First-principles data

compound & space group & system & theory & remark & result \\
\hline
ordered Zn$_{0.5}$Cd$_{0.5}$At$_{2}$ & P2/m & - & rVV10 & - & ω$_{max}$(Γ) of the simulation cell 125.0 cm-1; ΔH$_{mix}$ relative to CdAt$_{2}$ (P-3m1) and ZnAt$_{2}$ (P-3m1) 5.847 meV per atom \\
Mg2NiO3 & Immm & -1.5% uniaxial strain along [100] & DFT-PBEsol & - & ω$_{max}$(Γ) of the simulation cell 547.9 cm-1; largest atomic spin magnetic moment 1.450 μB; E$_{strain}$ 1.900 meV per atom; longitudinal stress in uniaxial tension (+) or compression (−) -4.474 GPa \\
KAgAcScSe4 & P2/m & - & DFT-r2SCAN & - & ω$_{max}$(Γ) of the simulation cell 232.8 cm-1 \\
C3 Ge2 & C2/m & - & HSE12 & - & ω$_{max}$(Γ) of the simulation cell 977.4 cm-1 \\
Fr2Cs2CuBr3 & Cmmm & - & r2SCAN+D3(BJ) & - & ω$_{max}$(Γ) of the simulation cell 81.58 cm-1 \\
Cd1 Cs2 O4 Zn2 & C2/m & - & DFT-r2SCAN & - & ω$_{max}$(Γ) of the simulation cell 471.2 cm-1 \\
Be1 C4 Mg1 & Cmmm & - & DFT (LDA) & - & ω$_{max}$(Γ) of the simulation cell 1992 cm-1 \\
Ag1 O2 Sr1 & C2/m & - & r2SCAN+D4 & - & ω$_{max}$(Γ) of the simulation cell 518.6 cm-1 \\
Br6 Cd1 Ir1 Rb1 & P312 & - & DFT-HSE06 & - & ω$_{max}$(Γ) of the simulation cell 224.8 cm-1 \\
S1 Se2 Te1 Zn4 & Pm & - & r2SCAN+rVV10 & - & ω$_{max}$(Γ) of the simulation cell 291.6 cm-1; ΔH$_{mix}$ relative to Zn$_{4}$Se$_{3}$Te (Pmm2) and Zn$_{4}$S$_{3}$Te (Pmm2) 2.568 meV per atom \\
KTlS & P3m1 & - & DFT-PBEsol & - & ω$_{max}$(Γ) of the simulation cell 225.7 cm-1 \\
Ag2 Ba1 Se1 Si1 Te3 & Cm & - & DFT-PBEsol & - & ω$_{max}$(Γ) of the simulation cell 390.1 cm-1 \\
RhPI2 & P3m1 & - & r2SCAN+D3(BJ) & doubtful: differences from other cells or methods may come from unequal k-meshes, smearings or other settings & ω$_{max}$(Γ) of the simulation cell 443.7 cm-1 \\
Ca2RuIrGaSi & Pmm2 & - & PET-MAD-S 1.6 (machine-learned potential) & - & ω$_{max}$(Γ) of the simulation cell 393.3 cm-1; ΔH$_{mix}$ relative to Ca$_{2}$Ir$_{2}$GaSi (P4mm) and Ca$_{2}$Ru$_{2}$GaSi (P4mm) -14.70 meV per atom \\
Fr1 I2 Tl1 & R-3m & - & DFT-PBEsol & - & ω$_{max}$(Γ) of the simulation cell 67.69 cm-1 \\
BaCaN12 & Pm & - & HSEsol+SOC & - & ω$_{max}$(Γ) of the simulation cell 2302 cm-1 \\